Calculated properties

* Ge-Ge bond scission of the Ge model cluster GeH₂(OH)-GeH₃ by HF in the presence of H₃O⁺ in water, microsolvated by 3 additional H2O, c(preassociated etchant) = 1 mol/L, direct path without an adduct: LC-ωPBE-D3(BJ)/SMD//B3LYP-D4 (remark: this method missed its lab check; ωB97M-V's barriers for Ge and SiGe are far above those from measured etch rates) Gibbs energy barrier at 25 °C (largest rise from the reactants or any minimum reached first) 169.5 kJ/mol, log10 of the Eyring rate per bond in s⁻¹ (25 °C, 1 mol/L of preassociated etchant) -16.9
* low-density amorphous InGaZnO₄ (5.53 g/cm³), O atom (neighbours Zn at 1.98 Å (which has 4 O), In at 2.15 Å (6 O), In at 2.40 Å (6 O), In at 2.40 Å (5 O)), no defects, quench #6, broadening = 1 eV, energy calibrated to expt. ZnO peak: r2SCAN with half a core hole (remark: such values missed their lab check; a learned potential made the glass) onset of the O K-edge absorption (where the cross-section reaches 0.25 Mb) 530.99 eV, centroid of the O K-edge absorption (over 528 to 548 eV) 538.26 eV, peak energy of the O K-edge absorption (1st of 2 peaks) 532.7 eV, peak energy of the O K-edge absorption (2nd of 2 peaks) 538.5 eV
* trigonal Al₃Ni₂ in P3̄m1, N at a vacancy of Ni near Ni on Al's site, replacing one 1a Al atom: r2SCAN + defect scattering theory (remark: not checked against measurements) residual resistivity in the dilute limit (averaged over directions) 37.0 μΩ cm per at.%, residual resistivity in the dilute limit (along a) 31.1 μΩ cm per at.%, residual resistivity in the dilute limit (along c) 48.8 μΩ cm per at.%
* the gas-phase protolysis SnCl2 + CH3C(O)OH → Sn(CH3C(O)O)Cl + HCl: transition-state theory with Eckart tunneling on ωB97M-V//ωB97X-D3(BJ) (remark: this method missed its lab check on rates) log10 of the rate constant in cm³ molecule⁻¹ s⁻¹ (100 °C, high-pressure limit) -14.6, log10 of the rate constant in cm³ molecule⁻¹ s⁻¹ (200 °C, high-pressure limit) -14.6, log10 of the rate constant in cm³ molecule⁻¹ s⁻¹ (300 °C, high-pressure limit) -14.6, log10 of the rate constant in cm³ molecule⁻¹ s⁻¹ (400 °C, high-pressure limit) -14.5